Calculated properties

| compound | symmetry | functional | bulk modulus [GPa] |
|---|---|---|---|
| Ga2Ge4O11 | P-1 | MACE-MPA-0+D3(BJ) (machine-learned potential) | 41 |
| Ag3NbO4 | C2/c | MACE-MPA-0 (machine-learned potential) | 36 |
| TaCrN2 | P-3m1 | SevenNet-l3i5 (machine-learned potential) | 247 |
| Ga4P3As | Amm2 | PBEsol | 81 |